| crystal | theory | total energy change from the initial state [eV] |
|---|---|---|
| SiO2: α-quartz with 2 H added, in charge state +2, structure ed58e4 | PBEsol | -0.74 |